First-principles data

Formula & Space group & System & Functional & Remark & Result \\
\hline
Mg2Zn3S3Te2 & R3m & - & HSE06 & - & cell length a 4.127 Å; unit cell dimension c 50.13 Å; density 4.016 g/cm³; mean NN distance 2.446 Å \\
monoclinic PdPtB & P2/m, monoclinic & - & PET-MAD-S 1.6 (machine-learned potential) & - & cell volume per atom 12.9 Å3/atom \\
trigonal Ca$_{2}$OF$_{2}$ & P$\bar{3}$m1, trigonal & - & r2SCAN & - & static relative permittivity 10.4 \\
monoclinic Ca$_{5}$B$_{3}$O$_{9}$F & Cm, monoclinic & shear strain of +2.25% between the [100] and [010] directions & vdW-DF & - & electron effective mass m* 0.62 mₑ \\
monoclinic K$_{4}$CuAgSbBi & Cm, monoclinic & +0.5% axial strain in the [001] direction & HSE06 & - & calculated E$_{g}$ (direct) 1.808 eV \\
orthorhombic Mn$_{2}$RuPd$_{6}$ & Fmmm, orthorhombic & - & SevenNet-0 (machine-learned potential) & without LO-TO splitting & ω$_{max}$(Γ) 200 cm-1 \\
hexagonal Mn$_{3}$Ga & P6$_{3}$/mmc, hexagonal & pressurized to 6 GPa & PET-OMat-S (machine-learned potential) & not the ground state & cell volume per atom 11.4 Å3/atom \\
tetragonal Ba$_{4}$SnBr$_{10}$ & I4/m, tetragonal & - & SCAN & - & calculated E$_{g}$ 3.83 eV \\
tetragonal Hf$_{5}$Te$_{4}$ & I4/m, tetragonal & (001) plane strained biaxially by +0.5% & PBEsol & - & cell volume per atom 23.5 Å3/atom \\
tetragonal perovskite KMnF$_{3}$ & I4/mcm, tetragonal & +1.5% axial strain in the [001] direction & r2SCAN & not the ground state & net magnetic moment μ 1.00 μB/atom \\
Ga4Al4Se7S & P3m1 & - & HISS & - & calculated E$_{g}$ 2.16 eV \\
orthorhombic CrCo$_{5}$ & Cmmm, orthorhombic & - & PBEsol & doubtful & net magnetic moment μ 0.62 μB/atom \\
Ni2CuGa & P4/mmm & - & LDA & - & cell volume per atom 10.9 Å3/atom \\
monoclinic C$_{6}$H$_{4}$ClNO & P2$_{1}$, monoclinic & pressurized to 0.5 GPa & r²SCAN+D3(BJ) & - & longest H–X distance (X = first-shell neighbor) 1.082 Å \\
cubic HfPdAgAl & F$\bar{4}$3m, cubic & - & r2SCAN & - & calculated E$_{g}$ 0.00 eV \\
CTAS (Ca$_{3}$Al$_{3}$Si$_{2}$TaO$_{14}$) & - & - & r2SCAN & doubtful & m$_{h}$* (harmonic average over directions) 3.038 mₑ \\
monoclinic Cd$_{3}$Zn$_{2}$Te$_{5}$ & Cm, monoclinic & (100) plane strained biaxially by -0.8% & PET-OMAD-S (machine-learned potential) & - & cell volume per atom 31.3 Å3/atom \\
Hf2Zr4FeSn2 & Amm2 & - & PBEsol & - & cell length a 3.398 Å; b-axis length 13.70 Å; unit cell dimension c 7.931 Å; density 9.134 g/cm³; mean NN distance 2.792 Å \\
CoPt2In3 & P-3m1 & - & r2SCAN & doubtful & atomic orbital magnetic moment (most magnetic element) 0.062 Bohr magnetons \\
rhombohedral In$_{2}$AlGaSe$_{6}$ & R3m, rhombohedral & +1.5% axial strain in the [11$\bar{2}$0] direction & HSE06+D3(BJ) & - & calculated E$_{g}$ (direct) 1.378 eV \\
tetragonal LiGaSe$_{2}$ & P$\bar{4}$m2, tetragonal & - & SevenNet-0 (machine-learned potential) & - & C$_{44}$ 17.85 GPa; Poisson's ratio (Voigt–Reuss–Hill average) 0.299; speed of sound (longitudinal, polycrystalline) 3.676 km s⁻¹; aggregate shear-wave velocity V$_{S}$ 1.967 km s⁻¹; Debye characteristic temperature from elastic data 226.7 K \\
trigonal Li$_{2}$GeF$_{6}$ & P321, trigonal & - & PBEsol & without LO-TO splitting & ω$_{max}$(Γ) 623 cm-1 \\
monoclinic C$_{2}$I$_{4}$O$_{2}$Pt$_{2}$ & C2/c, monoclinic & (010) plane strained biaxially by +1.6% & r²SCAN+D3(BJ) & - & longest O–X distance (X = first-shell neighbor) 1.137 Å; strain component in the direction normal to (010) -1.720 % \\
cubic Li$_{4}$HF$_{3}$ & Pm$\bar{3}$m, cubic & - & HSE06 & - & cell length a 4.012 Å; density 2.205 g/cm³; mean NN distance 2.006 Å; distance from lithium to the closest atom in its first coordination shell 2.006 Å; longest Li–X distance (X = first-shell neighbor) 2.006 Å \\